DFT results

The initial uptake of bis(cyclopentadienyl)dihydridomolybdenum after the inhibitor (dimethylamino)trimethylsilane (100 Pa; a full layer wherever it stays) on bare W(110) versus amorphous Si3N4 with 4.3 NH2 and 4.3 NH per nm² (precursor at 10 Pa) was studied in transition-state theory on optB88-vdW//r²SCAN+rVV10 (no better than guessing on published processes) (remark: r2SCAN+rVV10 missed its lab check on sticking probabilities; first steps on ideal surfaces, not a film's selectivity; one patch of a glass that a learned potential made; the slab has a lower form; this approach missed its lab check on selectivity; uptake on W(110) is rough), where its log10[uptake rate on W(110) / uptake rate on Si3N4] at 150 °C equals 9.1, its log10[uptake rate on W(110) / uptake rate on Si3N4] at 250 °C equals 7.4 and its log10[uptake rate on W(110) / uptake rate on Si3N4] at 350 °C equals 6.3.